Computed values

inward B diffusion at stepped Mo(321), 1.8 boron atoms nm⁻², surface to subsurface (depth ≤ 2.15 Å), most stable site in each region by BEEF-vdW on rescaled rev-vdW-DF2 geometries (remark: not checked against measurements) → overall classical barrier height (ZPE excluded) 2.03 eV